Calculations on SrAl$_2$TiO$_6$ in C2/c, no. 15 with AM05 yield an effective mass of electrons of 4.29 mₑ.
Calculations on Br replacing O (Br$_\text{O}$) in wakefieldite (yttrium orthovanadate) (1-in-24 replacement) with DD-PBE0 yield a computed HOMO-LUMO energy gap ΔE$_{HL}$ of 2.996 eV, a total spin magnetic moment of the cell of 1 μB and a largest atomic spin magnetic moment of 0.904 μB.